Simulation summary

Compound	Case	Theory	Remark	Average length of the stretching bonds [angstrom]
α-cristobalite SiO2(101) surface with 4.9 single silanol groups per nm²	band of the C-H stretch of CH bonded to two C and Ru (5 modes per cell) at the reacting site after the step O-H* + RuCpEt(CO)2 → O-Ru(C5H5)(CO)2* + C2H6, 1.6 nm² cell	rev-vdW-DF2	the product may have lower forms	1.089